Computed values

HSE06 (on a learned potential's structures, which DFT didn't relax again where its forces were small, with any size correction from that potential's own relaxations, and in HSE06's lattice) run on LaAl3O6 (C2/c) finished: HSE06 migration barrier of interstitial Cu along the lowest-energy path = 0.82 eV
HSE06 run on FeSiN2 (Cc) finished: calculated Eg = 2.27 eV
r2SCAN run on Ho5Pt4 (Pnma) finished: volume = 22.4 A^3/atom
r2SCAN run on Al4Cr2GaO18V5 (P-1), (001) surface plane finished: ionization potential = 3.99 eV
r²SCAN+D4 run on Bi2S3 (R-3m) finished: mass per unit volume = 6.47 g cm⁻³ [experiment: Bi2S3 (bismuthinite, stibnite type, Pnma): density = 6.8081 g/cm³ (299 K, X-ray diffraction)]
r2SCAN run on Co4Ni5Pt9 (Cmmm) finished: compression modulus = 233 GPa
RPBE run on MgNi8Zn11Ge4 (Cm), (001) surface (remark: on the Zn side of (001), C next to Ni, O to Mg and Zn) finished: RPBE energy barrier for dissociative chemisorption of CO2(g) = 0.79 eV, dissociative chemisorption energy of CO2 with fragments on neighbouring sites at the RPBE level = 0.02 eV, RPBE transition-state energy for CO2 dissociation = 0.79 eV
r²SCAN+U run on BiFe2O5 (Pbam) finished: compression modulus = 111 GPa
DD-r²SCANH with spin-orbit coupling run on N2OZr2 (C2/m) finished: DD-r2SCANH minimum direct gap minus fundamental gap = 0.26 eV
LDA run on As4Au2La2Tb (C2/m), (11-3) surface plane finished: WF = 4.27 eV
r2SCAN run on NaGdZn6V16O48 (C2), (001) surface finished: E_surf = 0.64 J m⁻²
r²SCAN+rVV10 run on zinc-blende indium monophosphide finished: calculated lowest direct bandgap = 1.05 eV [experiment: band gap = 1.29 eV (zincblende, 300 K)]